Computed values

rev-vdW-DF2 gives the Rh(C2H4)2(acetylacetonato) complex on Rh(111) pre-dosed with 6.4 CH3 per nm² (1.57 nm² cell, acac: acetylacetonate) a longest Rh-C bond length within the adsorbate of 2.13 Å, a longest C-C bond length within the adsorbate of 1.51 Å, a Rh-O bond length within the adsorbate of 2.04 Å and a C-O bond length within the adsorbate of 1.28 Å.